At the WC level, a substitutional nickel impurity at the cobalt site (site 8 of 9) in trigonal intermetallic Co9Ag7 (P3m1, no. 156) (11.1% Ni doping) shows a density of states within about 0.4 eV of the Fermi level of 0.835 states/eV per atom, a spin polarisation near the Fermi level of -60.45 %, a net spin moment of the cell of 14.37 μB and a largest spin moment on one atom of 1.774 μB.
At the r2SCAN level, orthorhombic cobalt cadmium silicide Co2CdSi (Cmmm, no. 65) shows an elastic Debye temperature of 461.0 K.
According to PBEsol, As substituting for Se in stannite Cu2CdGeSe4 (I-42m) (1 in 16) has a substitution energy of 0.96 eV.
According to r2SCAN+D3(BJ), monoclinic Hf4ZrSSe9 (Cm, no. 8) (remark: doubtful) has a mean electron mass of 0.53 m_e.
At the r2SCAN level, a (100)-oriented tetragonal lanthanum tantalum germanide LaTaGe surface (P4/nmm, no. 129) (8.1 Å thick film) shows a surface energy of 1.52 J/m2.
At the PBEsol level, a neutral vacant lanthanum site (next to 2 C, 1 N and 3 O) in monoclinic La6CN2O3 (C2/m, no. 12) (36 atoms per supercell, pure elements as reference) shows a defect formation energy of 3.88 eV.
At the PBEsol level, a (101) surface slab of intermetallic LaY2Sc2 (thickness ≈ 12 Å, indices referred to the ordered cell) shows a density of states within about 0.2 eV of the Fermi level of 1.667 states/eV per atom.
At the AM05 level, a neutral oxygen interstitial in cubic intermetallic ScPt7 (Fm-3m, no. 225) (supercell of 32 atoms) shows a density of states within about 0.4 eV of the Fermi level of 0.920 states/eV per atom.
At the PBEsol level, a (100) surface slab of intermetallic ScAu8Ag2 (thickness ≈ 14 Å, indices referred to the ordered cell) shows a lattice constant a of 4.066 Å, a lattice constant b of 6.477 Å, a mean distance to the nearest neighbour of 2.809 Å and a height between the outermost atoms of 13.17 Å.
According to r2SCAN, monoclinic Ag2Zn2TeO6 (C2/m, no. 12) has a mean electron mass of 0.45 m_e.
At the HSEsol level, tetragonal Au2ZnAt4 (I-42m, no. 121) shows a calculated band gap of 0.89 eV.
At the HSE06 level, a (110)-oriented cubic lithium scandium iridium antimonide LiScIrSb surface (F-43m, no. 216) (9.0 Å thick film) shows a calculated band gap of 0.00 eV.
According to HSE06+D3, a two-dimensional (2D) nanosheet of rhombohedral tin(IV) selenide (R-3m, no. 166) (3L) has an ionization energy of 6.55 eV.
At the HISS level, a (110)-oriented tetragonal intermetallic MgZr2Ti surface (P4/mmm, no. 123) (6.4 Å thick film) shows a calculated band gap of 0.00 eV.
According to r2SCAN+D3(BJ)-ATM, a neutral Te vacancy (site 5 of 6) in HgZnTe2 (P1) (24-atom cell, from the pure elements) has a defect formation energy of 1.33 eV.
At the HSE06 level, a (11-20)-oriented trigonal magnesium yttrium nickel silicide MgYNi2Si2 surface (P-3m1, no. 164) (8.1 Å thick film) (remark: doubtful: it includes the strain energy of another functional's geometry) shows a surface energy of 1.53 J/m2.